At the r2SCAN+rVV10 level, vacancy-compensated K-doped Pca2₁ HfO2, K on 6.25% of cation sites and vacancies on 4.69% of O sites (fully relaxed Hf30K2O61 supercell, one special quasi-random structure) (remark: the polar phase is strongly distorted) shows a mean static dielectric constant at fixed strain of 22.0, a static dielectric tensor component ε_11 at fixed strain, with 1 along the long axis a of 20.2, a static dielectric constant along b at fixed strain of 22.1 and an ε_cc(0) at fixed strain, c being the polar axis of 23.7.
At the r2SCAN+rVV10 level, a Cl atom (bonded to Mo, and to Ir of the surface; Cl-Mo 2.64 Å, Cl-surface Ir 2.43 Å) of intact adsorbed MoOCl4 on O-covered Ir(111) (0.25 ML, fcc sites, 2×2) (0.98 nm⁻² coverage) (remark: at best metastable, as a reacted form is lower) shows a perpendicular height above the outermost heavy atom of the adsorbate-free substrate of 1.2 Å.
According to r2SCAN+rVV10, a surface C atom (bonded to 3 C, and to Si of the adsorbate; 0.1 Å above the adsorbate-free surface's top heavy atom) beside the adsorbed product of the step C-H* + SiMe3(NMe2) → C-SiMe3* + HNMe2 on diamond (111) capped by a monolayer of H, one on each top C (1.14 nm⁻² coverage) (remark: the product may have lower forms) has a carbon–carbon bond length of 1.56 Å and a length of the C-Si bond to the adsorbed species of 2.06 Å.
At the rev-vdW-DF2 level, SiH2Cl2 adsorbed on Si-terminated Mo3Si(110) precovered with 7.4 Br per nm² (A = 1.35 nm²) shows a q_Bader(ads) of -0.02 e, a ΔΦ_ads of 0.16 eV and a highest harmonic vibrational frequency of the adsorbate of 2230 1/cm.
According to transition-state theory with Eckart tunneling on CCSD(T)//ωB97X-D3(BJ), the gas-phase oxidative addition of HI to Co(CH2CHCH2)(CO)2 to form CoH(CH2CHCH2)I(CO)2 (remark: the same calculation in ωB97M-V missed its lab check on rates; a large T1 diagnostic; overstated, as the saddle lies below the reactants; may be far slower at low pressure; its basis overbinds saddles with such heavy atoms, so the barrier is probably too low) has a log10 rate constant (cm3 molecule-1 s-1, 100 °C, high-P limit) of -9.9, a log10 rate constant (cm3 molecule-1 s-1, 200 °C, high-P limit) of -10.6, a log10 rate constant (cm3 molecule-1 s-1, 300 °C, high-P limit) of -11.1 and a log10 rate constant (cm3 molecule-1 s-1, 400 °C, high-P limit) of -11.5.
According to r2SCAN+rVV10, the Pt(001)/PbTiO3(001)/SrRuO3(001) capacitor, listed top to bottom, with SrO-ended SrRuO3 and tetragonal P4mm PbTiO3, in short circuit (17 cation planes thick, ending in TiO2, cubic perovskite SrRuO3 and fcc Pt strained to fit the film, abrupt single-domain model, polarized away from the top interface, at the interface that the polarization points toward) (remark: not checked against measurements) has an areal density of Ti(film)–Sr(electrode) contacts of 26.6 per nm², a smallest interatomic separation between film-side Ti and electrode-side Sr of 3.44 Å, a mean contact distance d(Ti_film–Sr_electrode) of 3.44 Å, an areal density of Pb(film)–Sr(electrode) contacts of 6.6 per nm², a smallest interatomic separation between film-side Pb and electrode-side Sr of 3.99 Å and a mean contact distance d(Pb_film–Sr_electrode) of 3.99 Å.
At the ωB97X-D3(BJ) level, gaseous VH(NHMe)3⁺ (singlet, cation of: hydridotris(methylamido)vanadium) shows a centre-to-ligand V–H distance of 1.590 Å, a centre-to-ligand V–N distance of 1.763 Å, a H-V-N bond angle of 99 ° and a ∠N–V–N of 118 °.
At the r2SCAN meta-GGA level, a Zn atom (bonded to 4 O; 2.40 Å from the defect) at interstitial H (charge -1; as a hydroxyl; nearest metals Zn at 2.4 Å, Zn at 2.5 Å, Zn at 2.5 Å, Ga at 2.5 Å and Zn at 2.9 Å) in amorphous In-Ga-Zn-O (In:Ga:Zn = 1:1:2) (remark: such values missed their lab check; a learned potential made the glass; it may ionize in a larger cell; metals trap two of the electrons, and in HSE06 such forms are almost never as stable as charge +1) shows a zinc-67 quadrupolar coupling C_Q of -17.8 MHz and a quadrupolar asymmetry parameter η_Q of 0.75.